Computed values

NbCl5 adsorbed on the amorphous SiO2 surface carrying 4.1 OH per square nanometre, molecularly adsorbed at 0.69 per nm² | r2SCAN+rVV10 (remark: this method missed its lab check; one small patch, and a learned potential made the glass; the surface is metastable, as it has a lower form) | electronic adsorption energy ΔE_ads, exothermic negative: -1.14 eV
BMe3 adsorbed on fluorinated α-Al2O3(0001), with 15.3 bridging F per nm², molecularly adsorbed at 0.73 per nm² | r2SCAN+rVV10 (remark: not checked against measurements) | electronic adsorption energy ΔE_ads, exothermic negative: -0.31 eV
CH2F2/Si(100)-(2×1)-Cl (one Cl bonded to each dimer atom), molecularly adsorbed at 0.85 per nm² | RPBE-D3//r2SCAN+rVV10 (remark: not checked against measurements) | electronic adsorption energy ΔE_ads, exothermic negative: -0.14 eV
NH3 on an aminated monoclinic HfO2(001) slab with 3.8 bridging NH2 and 3.8 bridging OH per nm², molecularly adsorbed at 0.95 per nm² | RPBE-D3//r2SCAN+rVV10 (remark: not checked against measurements; the surface is metastable, as it has a lower form) | electronic adsorption energy ΔE_ads, exothermic negative: -0.76 eV
BuNH2 adsorbed on bare Mo(110), molecularly adsorbed at 0.89 per nm² | rev-vdW-DF2 (remark: the same calculation in r2SCAN+rVV10 missed its lab check) | electronic adsorption energy ΔE_ads, exothermic negative: -1.50 eV